DFT results

With r2SCAN meta-GGA, we obtain for scandium-doped wurtzite AlN (41.7% of cation sites) (stress-free, Al28Sc20N48 SQS supercell, one configuration, monodomain) a second-order elastic constant C11 of 297 GPa, a second-order elastic constant C12 of 148 GPa, a second-order elastic constant C13 of 136 GPa, a second-order elastic constant C33 of 176 GPa and a second-order elastic constant C44 of 101 GPa.
Calculations on gallium-doped wurtzite Al0.67Sc0.33N (16.7% of cation sites) (single-domain (0001) epitaxial film, -3% biaxial strain, alloy modeled by one Al24Sc16Ga8N48 SQS) with DFT-LDA (remark: not checked against measurements) yield a second-order elastic constant C11 of 326 GPa, a second-order elastic constant C12 of 174 GPa, a second-order elastic constant C13 of 145 GPa, a second-order elastic constant C33 of 289 GPa and a second-order elastic constant C44 of 71 GPa.
With r2SCAN meta-GGA, we obtain for gallium-doped wurtzite Al0.83Sc0.17N (16.7% of cation sites) (stress-free, Al32Sc8Ga8N48 SQS supercell, one configuration, monodomain) (remark: not checked against measurements) a second-order elastic constant C11 of 343 GPa, a second-order elastic constant C12 of 142 GPa, a second-order elastic constant C13 of 120 GPa, a second-order elastic constant C33 of 299 GPa and a second-order elastic constant C44 of 104 GPa.
With HSE06 hybrid DFT, we obtain for orthorhombic Pca2_1 HfO2 doped with Si on 6.25% of the cation sites, with uncompensated vacancies on 1.56% of the O sites (zero stress, single Hf30Si2O63 SQS, single domain, axis 1 ∥ long axis, axis 3 ∥ P (fluorite reference)) (remark: not checked against measurements) a second-order elastic constant C11 of 288 GPa, a second-order elastic constant C22 of 393 GPa, a second-order elastic constant C33 of 378 GPa, a second-order elastic constant C23 of 133 GPa, a second-order elastic constant C13 of 73 GPa and a second-order elastic constant C12 of 120 GPa.
Calculations on polar orthorhombic (Pca21) Hf0.5Zr0.5O2 with S on 3.12% of the anion sites (zero stress, single Hf16Zr16O62S2 SQS, single domain, axis 1 ∥ long axis, axis 3 ∥ P (fluorite reference)) with r2SCAN+rVV10 (remark: not checked against measurements) yield a second-order elastic constant C11 of 386 GPa, a second-order elastic constant C22 of 369 GPa, a second-order elastic constant C33 of 351 GPa, a second-order elastic constant C23 of 127 GPa, a second-order elastic constant C13 of 111 GPa and a second-order elastic constant C12 of 162 GPa.
With HSE06 hybrid DFT, we obtain for polar o-HfO2 with 6.25% of the cations replaced by Ce (zero stress, single Hf30Ce2O64 SQS, single domain, axis 1 ∥ long axis, axis 3 ∥ P (fluorite reference)) (remark: not checked against measurements) a second-order elastic constant C11 of 366 GPa, a second-order elastic constant C22 of 415 GPa, a second-order elastic constant C33 of 407 GPa, a second-order elastic constant C23 of 136 GPa, a second-order elastic constant C13 of 107 GPa and a second-order elastic constant C12 of 143 GPa.
Calculations on Sc/F co-substituted polar orthorhombic ZrO2, Sc at 6.25% of the cation sublattice and F at 3.12% of the anion sublattice (zero stress, single Zr30Sc2O62F2 SQS, single domain, axis 1 ∥ long axis, axis 3 ∥ P (fluorite reference)) with r2SCAN+rVV10 (remark: not checked against measurements) yield a second-order elastic constant C11 of 371 GPa, a second-order elastic constant C22 of 380 GPa, a second-order elastic constant C33 of 372 GPa, a second-order elastic constant C23 of 125 GPa, a second-order elastic constant C13 of 107 GPa and a second-order elastic constant C12 of 143 GPa.
With DFT-LDA, we obtain for HfO2 (Pca2₁) ((011)-oriented film, ε = -3% (biaxial), monodomain, x1 along the long cell axis, x3 along P referenced to fluorite) (remark: not checked against measurements) a second-order elastic constant C11 of 497 GPa, a second-order elastic constant C22 of 467 GPa, a second-order elastic constant C33 of 419 GPa, a second-order elastic constant C23 of 165 GPa, a second-order elastic constant C13 of 169 GPa and a second-order elastic constant C12 of 217 GPa.
Calculations on polar orthorhombic (Pca21) HfO2 with Y on 12.5% of the cation sites, Ti on 6.25% of the cation sites and compensating vacancies on 3.12% of the O sites (stress-free, one quasi-random Hf26Y4Ti2O62 cell, single domain, axis 1 the long one and 3 along the polarization as counted from fluorite) with HSE06 hybrid DFT (remark: not checked against measurements; the polar phase is strongly distorted) yield a second-order elastic constant C11 of 356 GPa, a second-order elastic constant C22 of 400 GPa, a second-order elastic constant C33 of 405 GPa, a second-order elastic constant C23 of 129 GPa, a second-order elastic constant C13 of 105 GPa and a second-order elastic constant C12 of 137 GPa.
With HSE06 hybrid DFT, we obtain for wurtzite Al0.67Sc0.33N with Ge on 18.8% of the cation sites and compensating vacancies on 6.25% of the cation sites (stress-free, one quasi-random Al20Sc16Ge9N48 cell, single domain) (remark: not checked against measurements) a second-order elastic constant C11 of 273 GPa, a second-order elastic constant C12 of 130 GPa, a second-order elastic constant C13 of 110 GPa, a second-order elastic constant C33 of 187 GPa and a second-order elastic constant C44 of 95 GPa.
Calculations on Mg-Ge co-doped wurtzite AlN with 25% Mg and 25% Ge on the cation sites (stress-free, Al24Mg12Ge12N48 SQS supercell, one configuration, monodomain) with DFT (PBEsol) (remark: not checked against measurements) yield a second-order elastic constant C11 of 311 GPa, a second-order elastic constant C12 of 118 GPa, a second-order elastic constant C13 of 95 GPa, a second-order elastic constant C33 of 303 GPa and a second-order elastic constant C44 of 91 GPa.
With r2SCAN meta-GGA, we obtain for Pca2₁ ZrO2 with 3.12% Mg on cation sites, compensated by vacancies on 1.56% of O sites (ε_biax = +1%, (111) film, one Zr31MgO63 SQS, monodomain, axes: 1 long, 3 along P (P = 0 in fluorite)) (remark: not checked against measurements) a second-order elastic constant C11 of 291 GPa, a second-order elastic constant C22 of 364 GPa, a second-order elastic constant C33 of 370 GPa, a second-order elastic constant C23 of 116 GPa, a second-order elastic constant C13 of 81 GPa and a second-order elastic constant C12 of 105 GPa.
Calculations on Pca2₁ HfO2 with 12.5% Sc on cation sites, compensated by vacancies on 3.12% of O sites (ε_biax = +2%, (001) film, one Hf28Sc4O62 SQS, monodomain, axes: 1 long, 3 along P (P = 0 in fluorite)) with r2SCAN+rVV10 (remark: not checked against measurements) yield a second-order elastic constant C11 of 273 GPa, a second-order elastic constant C22 of 364 GPa, a second-order elastic constant C33 of 359 GPa, a second-order elastic constant C23 of 110 GPa, a second-order elastic constant C13 of 80 GPa and a second-order elastic constant C12 of 83 GPa.
With DFT (PBEsol), we obtain for polar orthorhombic (Pca21) ZrO2 with Be on 3.12% of the cation sites and compensating vacancies on 1.56% of the O sites ((001) film at 0% biaxial strain, one quasi-random Zr31BeO63 cell, single domain, axis 1 the long one and 3 along the polarization as counted from fluorite) (remark: not checked against measurements) a second-order elastic constant C11 of 334 GPa, a second-order elastic constant C22 of 354 GPa, a second-order elastic constant C33 of 345 GPa, a second-order elastic constant C23 of 116 GPa, a second-order elastic constant C13 of 109 GPa and a second-order elastic constant C12 of 135 GPa.
Calculations on lanthanum-doped wurtzite Al0.75Sc0.25N (8.33% of cation sites) (single-domain (0001) epitaxial film, +1% biaxial strain, alloy modeled by one Al32Sc12La4N48 SQS) with r2SCAN meta-GGA (remark: not checked against measurements) yield a second-order elastic constant C11 of 261 GPa, a second-order elastic constant C12 of 129 GPa, a second-order elastic constant C13 of 115 GPa, a second-order elastic constant C33 of 218 GPa and a second-order elastic constant C44 of 88 GPa.
With HSE06 hybrid DFT, we obtain for In,Nb-codoped polar orthorhombic HfO2 (Pca2₁) with 6.25% In and 6.25% Nb on the cation sites (zero stress, single Hf28In2Nb2O64 SQS, single domain, axis 1 ∥ long axis, axis 3 ∥ P (fluorite reference)) (remark: not checked against measurements) a second-order elastic constant C11 of 340 GPa, a second-order elastic constant C22 of 410 GPa, a second-order elastic constant C33 of 402 GPa, a second-order elastic constant C23 of 131 GPa, a second-order elastic constant C13 of 93 GPa and a second-order elastic constant C12 of 132 GPa.